Computed values

compound & symmetry & functional & mean atomic volume [Å³ per atom] \\
\hline
intermetallic Hf₃PdNi₂Al₃ & No. 189 & PET-OMat-S (machine-learned potential) & 16.3 \\